First-principles data

Within BEEF-vdW, Zr12C6AsP2Se3 [P-62m, #189] (remark: doubtful: it includes the strain energy of another functional's geometry) is found to have an energy of mixing from Zr4C2PSe and Zr4C2AsSe in the P-6m2 structure of 2.805 meV/atom.